Task: estimate the DFT-PBEsol result for ordered In0.5Ga0.5N (space group P3m1) (+0.75% uniaxial strain along [1-100]).
Answer: minimum optical phonon frequency ω_min at the Γ point (imaginary modes negative) 105.6 cm⁻¹

Task: estimate the WC result for SnHfSi2O8 (space group Cm).
Answer: effective mass of electrons 0.40 m_e

Task: estimate the DFT-PBE result for Co2PdNi2 (space group R-3m) (-1% biaxial strain in the (0001) plane).
Answer: net magnetization 1.02 Bohr magnetons per atom

Task: estimate the DFT-r2SCAN result for ZrSnO4 (space group C2) (+1.5% biaxial strain in the (001) plane, other dimensions held) (remark: doubtful: a control may not isolate what it is meant to, or may not be quite as described).
Answer: effective mass of electrons 0.73 m_e